Calculated properties

Ag substituting for Al at the Σ5 (310)[001] symmetric tilt grain boundary in L12 Al3Sc, substituting for Al 2.5 Å from the boundary plane, one solute atom per 1.06 nm² by DFT (r2SCAN) (remark: not checked against measurements) => solute segregation energy, referenced to a substitutional site in bulk Al3Sc (negative values favour segregation) -0.24 eV